formula	case	theory	remark	result
pristine (100) surface of TiN	reaction Ru(EtCp)2 → C14H17Ru* + H* (by C-H scission, on the surface's metal atoms; Ru(EtCp)2 = bis(ethylcyclopentadienyl)ruthenium) at a full inhibitor layer of 2,2,6,6-tetramethyl-3,5-heptanedione (enol) (bound by Hthd → C11H19O2* + ½ H2; 1.7 per nm²), less one molecule per cell,, 1.78 nm² supercell, gas pressure 10 Pa	transition-state theory on rev-vdW-DF2//r2SCAN+rVV10	not checked against measurements; a higher saddle may lie on the way; no saddle was found; the products lie above the transition state; with estimated vibrations	lg of the reactive collision probability at the surface at 250 °C -4.7
bare Mo(110)	reaction [C4H11O3Si]H* + MoO2Cl2 → [C4H11O3Si]MoO2Cl* + HCl at a full inhibitor layer of butyltrihydroxysilane (bound by Si(nBu)(OH)3 → SiC4H11O3* + ½ H2; 5.2 per nm²), 1.54 nm² cell, gas at 10 Pa	transition-state theory on r2SCAN+rVV10	not checked against measurements; from a constrained structure, not a true saddle; the reference layer relaxed to a lower form; the top may be a constrained point on the way into the layer; with estimated vibrations	lg of the reactive collision probability at the surface at 400 °C -9.4